Computed values

formula; system; theory; remark; Hf 4f7/2 binding energy (referenced to the vacuum level of the adsorbate-free surface, calibrated to one measured line) [eV]
aminated (001)-oriented monoclinic HfO2 with surface densities of 3.8 nm⁻² for bridging NH2 and 3.8 nm⁻² for bridging OH; "surface Hf atom (bonded to 5 O and N, and to Cl of the adsorbate; 1.2 Å below the adsorbate-free surface's top heavy atom) beside intact adsorbed BCl3, coverage 0.95 per nm²"; r2SCAN ΔSCF on r2SCAN+rVV10 geometries; "its lab check passed, but had no case like this; the surface is metastable, as it has a lower form; its calibration, in a metal, may not carry over; less sure for a transition metal in a compound"; 21.06